- Cu2O(100) (native Cu oxide model, 5.6 bridging OH/nm²) vs. a-SiO2 (4.1 OH/nm²), initial uptake of MoCl5 after the inhibitor acetic acid (100 Pa; a full layer wherever it stays), precursor pressure of 10 Pa: transition-state theory on HSE06-D3(BJ)//r2SCAN+rVV10 (no better than guessing on published processes) (remark: r2SCAN+rVV10 missed its lab check on sticking probabilities; first steps on ideal surfaces, not a film's selectivity; one patch of a glass that a learned potential made; the limits are for a further step that takes 1 s or no time; the slab has a lower form; this approach missed its lab check on selectivity; uptake on oxidised Cu is rough) log₁₀ of uptake rate on oxidized Cu over SiO2 (lower limit, 250 °C) 3.9, upper limit of log10 of the uptake rate on oxidised Cu over that on SiO2 at 250 °C 13.2